Calculated properties

According to PBEsol, monoclinic Mg2Cd3Se3S2 (Cm) has a mean Se–neighbor distance (4 nearest neighbors) of 2.601 Å and a mean S–neighbor distance (4 nearest neighbors) of 2.504 Å.

At the r2SCAN level, orthorhombic Hg4SeS3 (Amm2) shows a mean Se–neighbor distance (4 nearest neighbors) of 2.664 Å.

According to HSE06, monoclinic Cd2HgZnTeSe2S (Pm) has a mean Se–neighbor distance (4 nearest neighbors) of 2.639 Å and a mean Te–neighbor distance (4 nearest neighbors) of 2.758 Å.

At the HSE06 level, orthorhombic LiGaSeS (I2_12_12_1) shows a mean Se–neighbor distance (4 nearest neighbors) of 2.468 Å.

At the PBEsol level, NaLiZnSeS (Cm) shows a mean Se–neighbor distance (4 nearest neighbors) of 2.490 Å and a mean S–neighbor distance (4 nearest neighbors) of 2.402 Å.

According to HSE06, monoclinic CdZn3Se3Te (Cm) has a mean Se–neighbor distance (4 nearest neighbors) of 2.536 Å.

At the HSE06 level, monoclinic Cd3Zn2SeS3Te (Cm) shows a mean Se–neighbor distance (4 nearest neighbors) of 2.537 Å and a mean S–neighbor distance (4 nearest neighbors) of 2.487 Å.

According to HSE06, triclinic LiAgIn2SeS3 (P1) has a mean Se–neighbor distance (4 nearest neighbors) of 2.604 Å.

According to r2SCAN, monoclinic CdHg4SeS2Te2 (Cm) has a mean Se–neighbor distance (4 nearest neighbors) of 2.692 Å and a mean S–neighbor distance (4 nearest neighbors) of 2.591 Å.

According to HSE06, ScGe2SbSe5 (Cm) has a mean Se–neighbor distance (4 nearest neighbors) of 2.763 Å.

At the r2SCAN level, triclinic AgZnInTe2Se (P1) shows a mean Se–neighbor distance (4 nearest neighbors) of 2.606 Å.

At the r2SCAN level, Cu2CdSnS2Se2 (C2) shows a mean Se–neighbor distance (4 nearest neighbors) of 2.530 Å.

At the r2SCAN level, Tl2Cu6SeS3 (Cm) shows a mean Se–neighbor distance (4 nearest neighbors) of 2.466 Å and a mean S–neighbor distance (4 nearest neighbors) of 2.301 Å.

According to r2SCAN, monoclinic Mg4ZnS2TeSe2 (Cm) has a mean Se–neighbor distance (4 nearest neighbors) of 2.553 Å and a mean Te–neighbor distance (4 nearest neighbors) of 2.748 Å.

At the r2SCAN+rVV10 level, Zn4Se2STe (Pm) shows a mean Se–neighbor distance (4 nearest neighbors) of 2.509 Å and a mean S–neighbor distance (4 nearest neighbors) of 2.410 Å.

At the PBEsol level, triclinic AuCuInGaTeSe3 (P1) shows a mean Se–neighbor distance (4 nearest neighbors) of 2.516 Å.

At the PBEsol level, monoclinic Zn2TeSe (Cm) shows a mean Se–neighbor distance (4 nearest neighbors) of 2.490 Å and a mean Te–neighbor distance (4 nearest neighbors) of 2.619 Å.

At the HSE06+D3 level, Sc4Se3SCl4 (Fmm2) shows a mean Se–neighbor distance (4 nearest neighbors) of 2.682 Å.

According to r2SCAN, Sc2SnSe4 (C2/m) has a mean Se–neighbor distance (4 nearest neighbors) of 2.795 Å.

At the r2SCAN level, orthorhombic K2Li2TeSe (Pmc2_1) shows a mean Se–neighbor distance (4 nearest neighbors) of 2.793 Å.

According to PBEsol, orthorhombic Sc2SeS2 (Fdd2) has a mean Se–neighbor distance (4 nearest neighbors) of 2.661 Å.

According to HSE06, monoclinic CuAlSeS (Cc) has a mean Se–neighbor distance (4 nearest neighbors) of 2.426 Å and a mean S–neighbor distance (4 nearest neighbors) of 2.299 Å.

According to HSE06, monoclinic Cu2ZrSe3 (C2/m) has a mean Se–neighbor distance (4 nearest neighbors) of 2.554 Å.

According to r2SCAN, monoclinic Mg2CdZnSe4 (Cm) has a mean Se–neighbor distance (4 nearest neighbors) of 2.567 Å.